BEEF-vdW run on La6Ir2CoAu (R3), Pd substituting for Au, 1 in 4 finished: substitution energy E_sub = -0.11 eV
r2SCAN+SOC run on BaZn2Al5 (Immm) finished: DOS within ~0.2 eV of EF = 0.251 states/eV per atom